crystal, symmetry, case, method, remark, result
β-Si3N4(0001) with 6.0 NH2 and 6.0 NH per nm², -, "surface N atom (bonded to H and Si, and to Hf of the adsorbate; accepting an H bond from N; 0.1 Å above the adsorbate-free surface's top heavy atom) beside the adsorbed product of the step N-Hf(NH2)(NMe2)2* + NH3 → N-Hf(NH2)2(NMe2)* + HNMe2 (earlier: Hf(NMe2)4 binds at N-H and loses NMe2 as HNMe2, then NH3 replaces the grafted group's NMe2 with NH2, releasing HNMe2), coverage 0.67 per nm²", r2SCAN ΔSCF on r2SCAN+rVV10 geometries, "its lab check passed, but had no case like this; the product may have lower forms", "N 1s BE (vs. E_vac of the adsorbate-free surface, one-point calibration to experiment) 400.19 eV; XPS chemical shift of N 1s from the substrate component -0.23 eV; initial-state contribution to the substrate-referenced nitrogen 1s binding-energy shift -0.38 eV; core-hole screening contribution to the N 1s BE shift relative to the substrate signal 0.15 eV"
the reaction SiH3OC(CH3)(CHC(CH3)(O))* → SiH2OC(CH3)(CHC(CH3)(O))* + H* on Co/Si-terminated CoSi(100), -, -, optB88-vdW//rev-vdW-DF2, "not checked against measurements; a lower, chelated state may have been missed", "reaction energy relative to isolated adsorbed species, without coadsorbate interactions -0.29 eV"
chlorinated m-HfO2(-111) with 2.3 terminal and 6.9 bridging Cl per nm², -, "etch step *HfCl2 + *O + HF(g) + H2O(g) → *HfCl2-F + *O-H + H2O(g) (HF splitting its H-F bond over HfCl2 and O, with H2O as the proton's relay), at a site where one Hf atom starts bonded to O at 1.98, O at 2.03, O at 2.06, O at 2.17, O at 2.31, Cl at 2.42, Cl at 2.73 Å, 1.31 nm² cell", rev-vdW-DF2//r2SCAN+rVV10, not checked against measurements; a better way to the gas may need less; includes the strain of a crowded layer, E_des(product) 0.62 eV
am-InGaZnO4, -, "Zn atom (bonded to 4 O; 2.97 Å from the defect) at an O vacancy holding two H (charge +2; as one H on metal and a hydroxyl; the missing O was bonded to 1 In, 1 Ga and 1 Zn; nearest metals Ga at 1.8 Å, In at 2.4 Å, Zn at 2.5 Å, Zn at 3.0 Å and Ga at 3.6 Å)", LAK on r2SCAN geometries, such values missed their lab check; a learned potential made the glass, electric quadrupole interaction constant C_Q(⁶⁷Zn) 21.3 MHz
outward diffusion of F at the Si-terminated CoSi2(111) surface, -, "the most weakly bound atom of an adsorbed layer of 4.0 F atoms/nm² (2 per cell), with the others left on the surface, from its most stable site up to 2.58 Å deep to that on the surface", BEEF-vdW on rescaled rev-vdW-DF2 geometries, "not checked against measurements; the thin clean slab is slightly more stable with its upper planes slid; metastable, as a structure with a displaced host atom lies lower", zero-point-exclusive overall barrier height 0.84 eV
amorphous SiO2 with 4.1×10¹⁴ OH/cm², -, "reaction [C4H12NSi]* + Mo(cht)(CO)3 → [C4H12NSi]Mo(cht)(CO)2* + CO (Mo(cht)(CO)3 = tricarbonyl(cycloheptatriene)molybdenum) at a full inhibitor layer of bis(dimethylamino)dimethylsilane (bound by SiMe2(NMe2)2 + H* → SiC4H12N* + C2H7N; 2.1 per nm²), less one molecule per cell,, 1.45 nm² cell, gas at 10 Pa", transition-state theory on ωB97M-V//r2SCAN+rVV10, "not checked against measurements; a lower path may exist; from a constrained structure, not a true saddle; one patch of a glass that a learned potential made; the constraint may raise the top; the reference layer relaxed to a lower form; the slab has a lower form; with estimated vibrations", "log10 of the net rate per site in s⁻¹ at 150 °C, ignoring competing reactions -13.5; log10 of the net rate per site in s⁻¹ at 250 °C, ignoring competing reactions -11.2; log10 of the net rate per site in s⁻¹ at 350 °C, ignoring competing reactions -9.6"
gaseous GaH(PH3)⁺, -, "doublet, cation of: hydrido(phosphine)gallium", ωB97X-D3(BJ), -, zero-point energy E_ZP 0.884 eV; lowest harmonic wavenumber ν̃_min 38 1/cm; ω_max (harmonic) 2554 1/cm
ZrO2 with the tetragonal P42/nmc structure, -, "clamped to the polar phase's (101) plane at +1% biaxial strain, in its own lowest orientation", r2SCAN, not checked against measurements, shortest pseudocubic lattice parameter 5.093 Å; intermediate pseudo-cubic cell parameter 5.123 Å; pseudocubic long-axis length 5.240 Å
Al(CH3)3Br(ads) on Al3Sc(111) with Al/Sc termination, -, -, RPBE//rev-vdW-DF2, the same calculation in rev-vdW-DF2 missed its lab check; an adsorbate has partly split, "E_f (vs. Al(s), HBr(g), CH4(g), H2(g)) 0.72 eV"
osmium (Os), "P63/mmc, hexagonal", "self-supporting film (orientation (11-20), thickness 0.69 nm), 5 atomic layers, 300 K, current along [1-100]", RPBE on rescaled r2SCAN geometries, not checked against measurements, ballistic Landauer conductance per unit width at μ − E_F = -0.2 eV 6.54 G₀/nm; ballistic Landauer conductance per unit width at μ − E_F = -0.1 eV 7.59 G₀/nm; ballistic Landauer conductance per unit width at μ − E_F = +0.1 eV 8.04 G₀/nm; ballistic Landauer conductance per unit width at μ − E_F = +0.2 eV 7.59 G₀/nm
dissociation of adsorbed NO into adsorbed N and O on Al/Ir-terminated IrAl(110), -, -, rev-vdW-DF2, this method missed its lab check, activation barrier relative to the adsorbed reactant 0.47 eV
"α-Al2O3 (0001) (hydroxylated, bridging OH: 15.3 nm⁻²)", -, "Al atom (in C3H7AlO; bonded to O, and to 3 O of the surface) of the adsorbed product of the step O-H* + O-AlMe(OiPr)* → (O)2Al(OiPr)* + CH4 (earlier: AlMe2(OiPr) monomer binds at O-H and loses Me as CH4), coverage 0.73 per nm²", r2SCAN ΔSCF on r2SCAN+rVV10 geometries, not checked against measurements; the product may have lower forms, relative Al 2p3/2 binding energy (zero at Al bonded to O and 2 C in gas-phase Me2AlOiPr) -1.79 eV; initial-state part of the Al 2p3/2 shift (relative to Al bonded to O and 2 C in gaseous AlMe2(OiPr)) -1.01 eV; final-state (screening) part of the Al 2p3/2 shift (relative to Al bonded to O and 2 C in gaseous AlMe2(OiPr)) -0.78 eV
reaction RhCp(CO)2* → Rh(CO)2* + (Cp)* on Rh(211), -, -, harmonic transition-state theory on optB88-vdW//rev-vdW-DF2, the same calculation in rev-vdW-DF2 missed its lab check on barriers; it probably has a faster way to split; no saddle was found on the path, log10 of the reverse reaction rate per site in s⁻¹ at unit coverages and 300 °C 10.8; log10 of the reactive sticking coefficient at 300 °C 0.0
SiH2I2 adsorbed on the Si-terminated HfSi(210) surface (b < c < a), -, -, detailed balance with unit sticking on optB88-vdW//rev-vdW-DF2, "the same calculation in rev-vdW-DF2 missed its lab check on binding energies; some starts fell apart, so it may be short-lived", log₁₀ of the desorption rate coefficient in s⁻¹ at 200 °C -3.7; log₁₀ of the desorption rate coefficient in s⁻¹ at 300 °C 0.0; log₁₀ of the desorption rate coefficient in s⁻¹ at 400 °C 2.5
SiO2 on Si(001) (model 2), -, "Si dangling bond (backed by three Si, a centre of the Pb family) near the interface, 1.2 Å into the Si from interface 2, total charge 0, reaction: Si-H + HF → Si-F + H2", HSE06 + transition-state theory with a kT/h prefactor, "one path at one site in one model; more than one step, with one saddle converged; the products have a lower arrangement; not checked against measurements", base-10 logarithm of the reverse rate constant (s⁻¹) including zero-point energy at 125 °C -10.9; base-10 logarithm of the reverse rate constant (s⁻¹) including zero-point energy at 400 °C -1.0
bare RuAl (110) substrate, -, "surface Al atom (bonded to 6 Ru and 3 Al, and to Cl of the adsorbate; level with the adsorbate-free surface's top heavy atom) beside reacted ClF3 (split into Cl (on Al and Ru), F (on Al and Ru) and 2 × F (on Al)), coverage 1.00 per nm²", RPBE ΔSCF on r2SCAN+rVV10 geometries, "its lab check passed, but had no case like this; other products may be lower", XPS chemical shift of Al 2p3/2 from the substrate component 0.63 eV